DFT (r2SCAN) run on orthorhombic LaIr2Al3 (Cmcm, No. 63) finished: formation enthalpy = -0.93 eV atom⁻¹
r2SCAN+U run on trigonal KSrUCl6 (P-31c, No. 163) finished: formation enthalpy = -2.43 eV atom⁻¹
DFT (r2SCAN) run on tetragonal AgSnSeF (P4/nmm, No. 129) finished: energy above hull (E_hull) = 88 meV per atom, cohesive energy of the solid = 3.37 eV atom⁻¹, ρ = 6.90 g cm⁻³, formation energy E_f calculated with spin–orbit coupling (SOC) = -0.975 eV atom⁻¹
DFT (r2SCAN) run on Cu3Au8Ga2 (P2/m) finished: absorption cross section per unit volume of a small sphere in water from 400 to 700 nm = 23 μm²/μm³, absorption cross section per unit volume of a small sphere in water from 700 to 1350 nm = 1.7 μm²/μm³